First-principles data

Crystal  Space group  Method  E_form [eV atom⁻¹]
In3Ti  I4/mmm, No. 139  OFR2  -0.11
Ba2PdCu  R3m  PBEsol  -0.29